Compound & Symmetry & Case & Theory & Remark & Result \\
\hline
S1 Se7 Zn8 & No. 156 & - & r2SCAN meta-GGA & - & lattice constant a 3.976 Å; lattice constant c 26.13 Å \\
Al1 Mg2 Na1 S2 Se2 & No. 42 & - & HSE06 hybrid DFT & - & mean electron effective mass 0.26 m_e \\
Nb2CSi & P63/mmc & V substituting for Nb, 1 in 16 & HSE06 hybrid DFT & - & density of states within about 0.4 eV of the Fermi level 0.295 states/eV per atom \\
β′-MoO$_{3}$ & - & rhenium replacing molybdenum (site 2 of 2), 1 of 8 replaced & DFT-LDA & doubtful: it includes the strain energy of another functional's geometry & substitution energy 1.0 eV \\
Hf3 In1 Ti2 & - & (010) film, ~13 Å slab cut parallel to {110} of the tetragonal parent structure, with Al occupying the outermost Ti sites & DFT (PBEsol) & - & work function 4.0 eV \\
Hf1 Ni1 Sc1(001) slab & No. 62 & slab thickness = 3.8 Å & r2SCAN meta-GGA & - & density of states within about 0.2 eV of the Fermi level 1.267 states/eV per atom \\
Cd1 Mg3 Se4 & No. 215 & - & HSE06 hybrid DFT & - & computed band gap 3.0 eV \\
In4 Mn1 Rh5(101) slab & No. 123 & slab thickness = 9.3 Å & r2SCAN meta-GGA & - & density of states within about 0.2 eV of the Fermi level 0.462 states/eV per atom; spin polarisation near the Fermi level 9.39 %; largest spin moment on one atom 4.095 μB \\
Ge1 O8 Ti1 Zr2 & No. 21 & neutral zirconium antisite on the titanium site, 48-site supercell, all Δμ = 0 relative to the elemental phases & r²SCAN+D3(BJ) & - & formation energy -1.0 eV \\
Pt7 Sn1 & No. 225 & neutral platinum vacancy (next to 12 Pt), supercell size: 32 atoms, chemical potential limit: Pt-rich & r²SCAN+SOC & doubtful & formation energy 1.3 eV \\
M'-type LuTaO$_{4}$ & - & antimony replacing lutetium, 1 of 4 replaced & DFT (PBEsol) & - & computed widest gap near the Fermi level 2.656 eV; computed gap between filled and empty levels 2.656 eV \\
Br6 Re1 Tl2 & No. 12 & - & SCAN & not the ground state & mean electron effective mass 0.83 m_e \\